Simulation summary

r2SCAN meta-GGA run on AuPd5Sb (#123) finished: electron occupation of the 5p subshell per antimony atom = 3.1, normalized first moment of the occupied Sb 5p projected density of states about EF = -4.43 eV
r2SCAN meta-GGA run on Sn4Al2La3 (#12) finished: electron occupation of the 5d subshell per lanthanum atom = 2.2, normalized first moment of the occupied La 5d projected density of states about EF = -2.15 eV, electron occupation of the 4f subshell per lanthanum atom = 0.1, normalized first moment of the occupied La 4f projected density of states about EF = -1.56 eV, electron occupation of the 3p subshell per aluminum atom = 2.0, normalized first moment of the occupied Al 3p projected density of states about EF = -3.78 eV
r²SCAN+U run on Ni7UO2(BO4)2(BO3)2 (Pnnm) finished: electron occupation of the 2p subshell per boron atom = 1.0, normalized first moment of the occupied B 2p projected density of states about the VBM = -5.63 eV, electron occupation of the 2p subshell per oxygen atom = 5.0, normalized first moment of the occupied O 2p projected density of states about the VBM = -3.82 eV
r²SCAN+rVV10 run on InYFr2Cl6 (#225) finished: electron occupation of the 4d subshell per yttrium atom = 1.7, electron occupation of the 5s subshell per indium atom = 1.9, normalized first moment of the occupied In 5s projected density of states about the VBM = -2.02 eV, electron occupation of the 5p subshell per indium atom = 0.9, electron occupation of the 3p subshell per chlorine atom = 5.5, normalized first moment of the occupied Cl 3p projected density of states about the VBM = -3.08 eV